Task: estimate the rev-vdW-DF2//r²SCAN+rVV10 result for the reaction Ca* + 2 F* + 2 C2H6(g) → Ca vacancy + Ca(C2H5)2(g) + 2 HF(g) at a top Ca atom (originally bonded to 7 F) on (111) CaF2 surface (1.52 nm² cell) (remark: r2SCAN+rVV10 missed its lab check on which materials etch).
Answer: overall ΔE per removed atom 11.62 eV

Q: What does HSE06-D3(BJ)//r²SCAN+rVV10 give for the etch reaction CdF2(s) + TMEDA(g) → CdF2(TMEDA)(g) (TMEDA = tetramethylethylenediamine) of bulk CdF2 (space group Fm-3m) (remark: only r2SCAN+rVV10 has a lab check's verdict)?
A: The overall ΔE per removed atom is 1.43 eV.

Task: estimate the r²SCAN+rVV10 result for the reaction Al* + 3 F* + 3 iPrOH(g) → Al vacancy + Al(OiPr)3(g) + 3 HF(g) at a top Al atom (originally bonded to 3 O and 3 F) on fluorinated α-phase Al2O3(0001) with 15.3 F per square nanometre (1.37 nm² cell) (remark: this method missed its lab check on which materials etch).
Answer: overall ΔE per removed atom 6.35 eV

Q: What does r²SCAN+rVV10 give for the etch reaction InF3(s) + THF(g) → InF3(THF)(g) of bulk InF3 crystal (space group R-3c)?
A: The overall ΔE per removed atom is 2.26 eV.

Task: estimate the r²SCAN+rVV10 result for the reaction Ga* + 3 F* + 3 SiBr4(g) → Ga vacancy + GaBr3(g) + 3 SiFBr3(g) at a top Ga atom (originally bonded to 5 F) on GaF3(01-12) at its fivefold site (2.01 nm² cell) (remark: this method missed its lab check on which materials etch).
Answer: overall ΔE per removed atom 1.55 eV

Task: estimate the RPBE//r²SCAN+rVV10 result for the etch reaction ScF3(s) + 3 HNMe2(g) → Sc(NMe2)3(g) + 3 HF(g) of bulk ScF3 crystal (space group Pm-3m) (remark: only r2SCAN+rVV10 has a lab check's verdict).
Answer: overall ΔE per removed atom 6.75 eV

Q: What does HSE06-D3(BJ)//r²SCAN+rVV10 give for the reaction Zr* + 4 F* + 2 SiI4(g) → ZrF2I2(g) + 2 SiFI3(g) at the added Zr atom (originally bonded to 6 F) on β-ZrF4(100) with one added ZrF4 unit (1.54 nm² cell) (remark: r2SCAN+rVV10 missed its lab check on which materials etch)?
A: The overall ΔE per removed atom is 1.33 eV.

Q: What does r²SCAN+rVV10 give for the reaction Ge* + 4 HCOOH(g) → Ge vacancy holding 4 H + Ge(HCOO)4(g) at a top Ge atom (originally bonded to 5 O) on uncovered (110) surface of GeO2 in the rutile structure (1.43 nm² cell) (remark: this method missed its lab check on which materials etch; sensitive to the slab's thickness)?
A: The overall ΔE per removed atom is -1.50 eV.

Task: estimate the RPBE//r²SCAN+rVV10 result for the etch reaction MnCl2(s) + 2 PF3(g) → MnCl2(PF3)2(g) of bulk MnCl2 crystal (space group R-3m) (remark: only r2SCAN+rVV10 has a lab check's verdict).
Answer: overall ΔE per removed atom 0.77 eV

Task: estimate the RPBE//r²SCAN+rVV10 result for the reaction Hf* + 4 F* + 2 H2O(g) → Hf vacancy + HfF2(OH)2(g) + 2 HF(g) at a top Hf atom (originally bonded to 6 F; already out on the surface, 6.3 Å from its lattice site) on fluorinated monoclinic HfO2(-111), with 18.3 F per nm² (in a rebuilt form of the surface, 1.31 nm² cell) (remark: r2SCAN+rVV10 missed its lab check on which materials etch; the surface has many rebuilt forms, and lower ones may exist; the surface is metastable, as it has a lower form).
Answer: overall ΔE per removed atom 2.02 eV

Task: estimate the HSE06-D3(BJ)//r²SCAN+rVV10 result for the etch reaction SrF2(s) + CF3COOH(g) → SrF(CF3COO)(g) + HF(g) of bulk SrF2 crystal (space group Fm-3m) (remark: only r2SCAN+rVV10 has a lab check's verdict).
Answer: overall ΔE per removed atom 3.98 eV

Q: What does HSE06-D3(BJ)//r²SCAN+rVV10 give for the reaction Co* + 2 HCl(g) + CO(g) → Co vacancy holding 2 H + CoCl2(CO)(g) at a top Co atom (originally bonded to 5 O) on bare (100) facet of CoO (1.42 nm² cell) (remark: not checked against measurements; a structure isn't fully relaxed; another spin state is close in energy)?
A: The overall ΔE per removed atom is 0.21 eV.